| crystal | functional | remark | interfacial work of separation [J/m²] |
|---|---|---|---|
| film of Ag₂F(101̄0) on ZrSiO₄(110) | r2SCAN+rVV10 | this method failed a lab check: work of separation | 1.22 |